As substituting for Si at the Σ5 (210)[001] symmetric tilt grain boundary in diamond-cubic Si, substituting for Si 0.8 Å from the boundary plane, charge 0, one solute atom per 0.99 nm²
functional: DFT-r2SCAN
remark: not checked against measurements; a carrier is delocalized, so it depends on the cell's size
segregation energy from a substitutional site in bulk Si (negative if bound): -0.11 eV

InGaZnO4 in the amorphous state, Zn atom (bonded to 3 O; to 4 O without the defect; 1.73 Å from the defect) at an O vacancy (charge 0; the missing O was bonded to 1 In, 1 Ga and 2 Zn; nearest metals Ga at 1.5 Å, Zn at 1.7 Å, In at 2.3 Å, Zn at 2.6 Å and Zn at 3.3 Å)
functional: LAK on r²SCAN geometries
remark: such values missed their lab check; a learned potential made the glass
quadrupole coupling C_Q of ⁶⁷Zn: 12.0 MHz

gaseous hydrogen sulfide (H2S), S atom (bonded to 2 H), isolated molecule
functional: r²SCAN on r²SCAN+rVV10 geometries
Bader charge of S (ground state): 0.07 e
Bader charge of S (with the core hole, counting its charge): 0.08 e

(2×2)-O/Ru(0001) (0.25 ML, hcp hollow), Al atom (bonded to 3 C, and to O of the surface) of intact adsorbed AlEt3, coverage 0.99 per nm²
functional: RPBE ΔSCF on r²SCAN+rVV10 geometries
remark: its lab check passed, but had no case like this; its calibration, in a metal, may not carry over
core-level Al 2p3/2 binding energy (from the Fermi level, calibrated to one measured line): 71.87 eV

HexSH adsorbed on amorphous SiO2 with 4.1 Si-CH3 per nm², coverage 0.69 per nm², intact
functional: r²SCAN+rVV10
remark: one small patch, and a learned potential made the glass
shortest nonbonded distance from adsorbate H to surface H: 2.09 Å

thermal ALD of Ir on Ir(111) from IrCp(CO)2, then chd, doses: 10 Pa for 2 s then 100 Pa for 10 s, with 5 s purges, chd: 1,3-cyclohexadiene
functional: a mean-field microkinetic model on RPBE//rev-vdW-DF2 (worse than guessing on published processes)
remark: this model missed its lab check; the precursor already loosens a ligand as it lands; the model has no sink for the precursor's carbon, so any that stays limits growth; no growth of Ir, with solid C favoured; that may be false, as this functional puts deposition too far uphill
net Ir growth per cycle (400 °C): 0.00 atoms/nm²

loss of neutral CO from Pt(CO)2(PF3)⁻ to form Pt(CO)(PF3)⁻ in the gas phase
functional: ωB97M-V//ωB97X-D3(BJ)
remark: not checked against measurements
dissociation energy at 0 K: 1.52 eV

bare Mo(110), C atom (bonded to H and 2 C) of intact adsorbed Pt(MeCp)Me3, coverage 0.89 per nm²
functional: PBEsol ΔSCF on r²SCAN+rVV10 geometries
remark: its lab check passed, but had no case like this; partly dissociated, with a bond stretched by over 18%
core-level C 1s binding energy (from the Fermi level, calibrated to one measured line): 283.81 eV